{"compound": "diffusion of the interstitial H along the Σ3 (111)[1-10] symmetric tilt grain boundary in rock-salt TiN", "method": "DFT-PBEsol", "remark": "not checked against measurements", "E_segr vs the same defect in bulk TiN (<0 = bound) [eV]": -1.27}